At the rev-vdW-DF2 level, the reaction MoNCl* → MoCl* + N* on Mo/N-terminated β-Mo2N(001) (remark: the surface itself rearranges) shows a Mo-N distance in the transition state (breaking bond) of 2.72 Å, a magnitude of the transition state's imaginary frequency (rigid slab) of 93 cm-1, a net Bader charge on the adsorbate in the transition state of -1.09 e and a zero-point correction to the forward barrier of -0.04 eV.
According to rev-vdW-DF2, the reaction MoCp(CO)(NO)* → MoCp(CO)* + NO* on Mo(321) (remark: the barrier may be far too high, as the path may not begin at the reactant's lowest pose) has a Mo-N distance in the transition state (breaking bond) of 2.71 Å, a magnitude of the transition state's imaginary frequency (rigid slab) of 108 cm-1, a net Bader charge on the adsorbate in the transition state of -2.07 e and a zero-point correction to the forward barrier of -0.02 eV.
According to rev-vdW-DF2, the reaction Mo(CH3NCH2)(N(CH3)2)3* → Mo(N(CH3)2)3* + CH3NCH2* on Si-terminated tetragonal MoSi2(112) (remark: the saddle has no imaginary mode on a rigid slab; the surface itself rearranges) has a Mo-N distance in the transition state (breaking bond) of 2.58 Å, a net Bader charge on the adsorbate in the transition state of -1.96 e and a zero-point correction to the forward barrier of 0.01 eV.